Simulation summary

- amorphous In-Ga-Zn oxide (In:Ga:Zn = 1:2:1), O atom (of those within 4 Å) whose 1s level changes most at an O vacancy (charge 0): LAK with a full core hole on r2SCAN geometries (remark: such values missed their lab check; a learned potential made the glass; some sites include a lasting rearrangement of the glass) O K-edge XAS centroid shift std. dev. (1σ, 32 sites) 0.20 eV, ⟨ΔE_centroid⟩ (O K-edge XAS, same atom with defect minus without, mean over the 7 sites bonded to 2 Ga and 1 Zn) -0.06 eV, ⟨ΔE_centroid⟩ (O K-edge XAS, same atom with defect minus without, mean over the 3 sites bonded to 2 In and 1 Ga) -0.01 eV, ⟨ΔE_centroid⟩ (O K-edge XAS, same atom with defect minus without, mean over the 4 sites bonded to 1 In and 2 Ga) -0.04 eV, mean change in the first moment of the O K-edge absorption spectrum of each atom on introducing the defect, over the 9 O atoms bonded to 1 In, 1 Ga and 1 Zn 0.14 eV, mean change in the first moment of the O K-edge absorption spectrum of each atom on introducing the defect, over the 3 O atoms bonded to 1 In, 1 Ga and 2 Zn -0.23 eV